Computed values

Rh$_{5}$Ir$_{4}$B (P-6m2) by r2SCAN → volume 13.3 Å³/atom